Compound	Space group	Case	Theory	Cell volume per atom [Å³/atom]
Ti2CGe MAX phase	P63/mmc	+2% uniaxial strain along [0001]	PBEsol	13.1